Task: estimate the PBEsol result for Co substituting for Cu in PtCuAl4 (P4/mmm) (1 in 4).
Answer: energy of substitution -0.39 eV

Task: estimate the r²SCAN+D3(BJ) result for a substitutional Nb impurity at the Zr site (NbZr) in ordered Zr₀.₅Ti₀.₅S₂ (P3̄m1) (1 out of 4).
Answer: energy of substitution 1.87 eV

Task: estimate the PET-OMat-S (machine-learned potential) result for Al substituting for Cd (site 1 of 3) in BeCd3Zn2S6 (P3m1) (1 in 9).
Answer: energy of substitution -0.55 eV

Task: estimate the PBE+D3(BJ) result for P substituting for Se (next to 3 Mo) in TaMoS2Se2 (R3m) (1 in 8).
Answer: energy of substitution 1.22 eV

Q: What does r²SCAN give for a substitutional P impurity at the C site (PC) in 3C-SiC (1 out of 16) (remark: doubtful: it includes the strain energy of another functional's geometry)?
A: The energy of substitution is 2.46 eV.

Q: What does PET-OMat-S+D3(BJ) (machine-learned potential) give for a substitutional S impurity at the P site (SP) in BaCa₂PAs (P4mm) (1 out of 6)?
A: The energy of substitution is -1.66 eV.

Q: What does r²SCAN give for As substituting for Si (5-fold site) in LaIrSi3 (I4mm) (1 in 15)?
A: The energy of substitution is -0.19 eV.

Q: What does optB86b-vdW give for In substituting for Ir in Ir2Pd (I4/mmm) (1 in 18) (remark: doubtful: it includes the strain energy of another functional's geometry)?
A: The energy of substitution is -0.17 eV.

Task: estimate the LDA result for a substitutional Bi impurity at the Sn site (BiSn) in ordered Si₀.₅Ge₀.₂₅Sn₀.₂₅ (P4̄m2) (+0.75% biaxial strain in the (001) plane, 1/8 doping) (remark: doubtful: it includes the strain energy of another functional's geometry).
Answer: energy of substitution 1.02 eV

Task: estimate the r²SCAN result for O substituting for N (site 1 of 2) in Ga2NP (P3m1) (1 in 8).
Answer: energy of substitution -1.58 eV

Task: estimate the PBE result for Cu substituting for Ge (site 5 of 5) in Ni8Ge5Si3 (Pm) (1 in 10).
Answer: energy of substitution 0.98 eV

Q: What does LDA give for a substitutional In impurity at the W site (InW) in 3R-WS₂ (R3m) (1 out of 16) (remark: doubtful: it includes the strain energy of another functional's geometry)?
A: The energy of substitution is 5.40 eV.

Task: estimate the MACE-MPA-0 (machine-learned potential) result for Sb substituting for Ge in GeSiO4 (P-421m) (1 in 4).
Answer: energy of substitution 2.07 eV

Q: What does LDA give for a substitutional I impurity at the Te site (ITe) in a sheet of BiSbSe₂Te (1 out of 7) (remark: doubtful: it includes the strain energy of another functional's geometry)?
A: The energy of substitution is -0.07 eV.

Task: estimate the PET-OMat-S+D3(BJ) (machine-learned potential) result for a substitutional Pt impurity at the Ru site (PtRu) in marcasite-type RuSb₂ (1 out of 8).
Answer: energy of substitution -0.36 eV

Q: What does PET-OMat-S+D3(BJ) (machine-learned potential) give for a substitutional Pb impurity at the In site (PbIn) in chalcopyrite AgInSe₂ (I4̄2d) (1 out of 8)?
A: The energy of substitution is 1.08 eV.

Task: estimate the PET-MAD-S 1.6 (machine-learned potential) result for a substitutional Lu impurity at the Zr site (LuZr) in ZrMoS₄ (Pmmn) (1 out of 4) (remark: doubtful: it includes the strain energy of another functional's geometry).
Answer: energy of substitution 0.58 eV

Q: What does PET-OMat-S (machine-learned potential) give for Sb substituting for W in WMoSe4 (P-6m2) (under +2.4% of biaxial strain in the (0001) plane, 1 in 4) (remark: doubtful: it includes the strain energy of another functional's geometry)?
A: The energy of substitution is 4.27 eV.

Q: What does PBE give for a substitutional Ga impurity at the Co site (GaCo) in CoCl₂ (I4̄2d) (1 out of 10)?
A: The energy of substitution is -0.71 eV.

Task: estimate the MACE-MPA-0+D3(BJ) (machine-learned potential) result for a substitutional P impurity at the Se site (PSe) in SnWS₃Se (P3m1) (1 out of 4).
Answer: energy of substitution 0.83 eV

Q: What does rev-vdW-DF2 give for a substitutional In impurity at the Sn site (InSn) in MoSnSi (P3₂12) (1 out of 9) (remark: doubtful: it includes the strain energy of another functional's geometry)?
A: The energy of substitution is -0.27 eV.

Q: What does SevenNet-0 (machine-learned potential) give for Sb substituting for W in WN (P63mc) (1 in 18)?
A: The energy of substitution is 1.17 eV.

Task: estimate the revTPSS result for a substitutional C impurity at the N site (CN) in Na₂NBr (P6̄m2) (1 out of 8) (remark: doubtful: it includes the strain energy of another functional's geometry).
Answer: energy of substitution -0.53 eV

Task: estimate the PBEsol result for Fe substituting for Ni in Sr2NiMoO6 (I4/m) (1 in 4) (remark: doubtful).
Answer: energy of substitution -0.93 eV